First-principles data

At the HSE06 level, K3In2Br5 (I4/mmm) shows a calculated bandgap of 2.53 eV.